Calculated properties

PBE0-D3(BJ)/SMD//B3LYP-D4 gives the aqueous cleavage of the Si-Ge bond of Si(GeH3)3-GeH3 (a cluster model of SiGe) by NH2O⁻ (3 further explicit waters, etchant at 1 mol/L, associative path) (remark: this method missed its lab check) a G(reactant complex) − G(separated reactants) at 25 °C of 25.6 kJ mol⁻¹, a free energy of the Si–O bond-forming transition state TS1 relative to the isolated reactants at 25 °C of 41.7 kJ mol⁻¹, a ΔG(INT1, adduct) at 25 °C relative to separated reactants of 17.4 kJ mol⁻¹, a relative free energy of the bond-cleaved second intermediate bearing a new group on its center (25 °C, sum of isolated reactants set to zero) of 45.5 kJ mol⁻¹, a relative Gibbs energy of the third transition state (hydrogen transfer, 25 °C, separated reactants = 0) of 82.6 kJ mol⁻¹ and a ΔG(separated reactants → product complex) at 25 °C of -8.2 kJ mol⁻¹.
r2SCAN ΔSCF predicts that Vac_{Se}-Vac_{Zn} in sphalerite ZnSe (charge -2, atom: Zn with 3 Se at 2.55 to 2.61 Å and 2 Zn at 2.89 Å, 1.8 Å from the defect) (remark: such values missed their lab check, which had only other elements) has a Zn 2p core-level shift relative to the perfect crystal of -0.54 eV, an initial-state component of the zinc 2p XPS chemical shift, referenced to the defect-free host of -0.45 eV and a screening contribution to the Zn 2p binding-energy shift with respect to the pristine crystal of -0.09 eV.
r2SCAN ΔSCF gives a Ga atom (neighbours O at 1.82, 1.83, 1.83 and 1.84 Å; nearest metal Ga at 2.83 Å; 2.02 Å from the defect) at an O vacancy (charge +2; the missing O was bonded to 3 Ga; nearest metals Ga at 2.0 Å, Ga at 2.0 Å, Ga at 2.3 Å, Ga at 2.8 Å and Ga at 3.0 Å) in amorphous In-Ga-O with In:Ga = 1:5 (remark: not checked against measurements; a learned potential made the glass; without the cell's charged background, about 0.2 eV higher per unit of positive charge) a Ga 2p binding energy relative to the average for gallium in the defect-free film of 0.37 eV.
r2SCAN molecular dynamics predicts that the recoil ejection of Mo from the surface of initially clean Mo(100) with 10.1 S atoms added per nm² (Mo kicked along the outward surface normal with 11.1 eV, bonded by 9 Mo-Mo and 4 Mo-S bonds, 1.56 Å beneath the topmost atom, 0.79 nm² supercell, T = 0 K, single trajectory) has an E_⊥(Mo) at t = 107.43 fs of 2.57 eV, an E_⊥(Mo) at t = 132.28 fs of 1.95 eV, an E_⊥(Mo) at t = 157.76 fs of 1.57 eV, an E_⊥(Mo) at t = 187.49 fs of 1.25 eV and an E_⊥(Mo) at t = 221.46 fs of 0.99 eV.
DFT (r2SCAN) gives an In atom (bonded to 6 O at 2.03 to 2.23 Å) in amorphous In-Ga-O with In:Ga = 1:1 (non-defective cell, melt-quench realization 7) (remark: such values missed their lab check, which had only other elements; a learned potential made the glass; the sign means little, as η is near 1) a ¹¹⁵In NMR quadrupolar coupling parameter C_Q of 115 MHz and an asymmetry parameter of the nuclear quadrupole interaction of 0.95.
PBE0-D4//rev-vdW-DF2 gives solid Mn(C11H21Si2)2 (C11H21Si2 has SMILES C[Si](C)(C)c1cc[c-]([Si](C)(C)C)c1) (molecular crystal, space group P21/c, 4 formula units per primitive cell) (remark: the same calculation in rev-vdW-DF2 missed its lab check on differences between like compounds) a magnitude of the static lattice energy (vibrations neglected) of 128.7 kJ mol⁻¹, a heat of sublimation at 298 K (approximated as static energy − 2RT) of 123.7 kJ mol⁻¹ and a ΔE_disp (D4 part of the static sublimation energy) of 156.4 kJ mol⁻¹.
r2SCAN + T-matrix and Boltzmann transport gives the Pd_{Zn} defect in wurtzite ZnO in P63mc (defect conc. 1E20/cm3, q = +1, 3 unpaired e⁻, directional avg., excl. free-carrier scattering) (remark: this method missed its lab check on dopants that give free carriers; the defect's scattering is probably a little low; leaves out scattering by the defect's spin or reorientation) a lattice thermal conductivity at 300 K with defect scattering from force-constant changes only of 37.0 W/m-K.
harmonic transition-state theory on rev-vdW-DF2 gives the reaction Ta((CH3)3CN)(N(CH3)2)2N* + H* → Ta((CH3)3CN)(N(CH3)2)N* + HN(CH3)2* on N-terminated ε-TaN(10-11) (remark: this method missed its lab check on barriers) a log10 of the forward rate constant in s⁻¹ at 200 °C, per site at unit coverages of -6.7, a log10 of the forward rate constant in s⁻¹ at 300 °C, per site at unit coverages of -3.5, a log10 of the forward rate constant in s⁻¹ at 400 °C, per site at unit coverages of -1.2 and a log10 of the reverse rate coefficient in s⁻¹ per surface site at 300 °C, for unit coverages of the reacting species of -2.9.
HSE06 on r2SCAN geometries predicts that an O atom (bonded to 1 In, 1 Ga and 1 Zn at 1.91 to 2.13 Å) in a-InGaZnO (In:Ga:Zn = 2:3:1) (non-defective cell, melt-quench realization 3) (remark: such values missed their lab check; a learned potential made the glass) has a ¹⁷O quadrupolar coupling constant C_Q of 4.32 MHz.
DFT (r2SCAN) predicts that S grain-boundary diffusion in the Σ = 11 (113)[1-10] symmetric tilt GB of FCC Ag (remark: this method missed its lab check) has an Arrhenius activation energy for diffusion along [1-10], including any point-defect formation term of 1.00 eV, an Arrhenius activation energy for diffusion along [33-2], including any point-defect formation term of 1.20 eV, an activation energy difference relative to bulk diffusion, along the easiest direction of -0.15 eV and an activation energy in the easiest direction minus the bulk value, plus the segregation energy of -0.24 eV.
DFT (r2SCAN) gives C substituting for Si at the coincidence interface of tetragonal WSi2(110) with Ta-terminated WC-type TaN(0001) (one solute atom per 0.71 nm², matched at 4:9 surface cells, rotated by 0.2°, TaN strained by 3.1% and 2.3%) (remark: not checked against measurements; an idealized interface, with no sites tried inside the TaN; the host has moments that may be an artifact; the conductor would break within itself first) an impurity segregation energy to the cleaved TaN face from substitutional solution in bulk WSi2 (negative favours segregation) of -3.44 eV.
PBEsol on HSE06 geometries predicts that the Mn_{Al} defect in corundum (Al2O3) (charge +1, spin 3/2, about C3 symmetry, nucleus: Mn with 6 O at 1.87 to 1.92 Å, part of the defect and with the most spin) (remark: not checked against measurements) has a ⁵⁵Mn NQCC (eQV_zz/h) of 1.61 MHz.